{"compound": "cubic yttrium(III) oxide", "space_group": "Ia-3", "system": "N interstitial", "method": "DD-RSH-CAM", "remark": "the guest may have taken a host atom's site", "distance between N and its nearest neighbor Y in the -3 charge state [Å]": 2.14}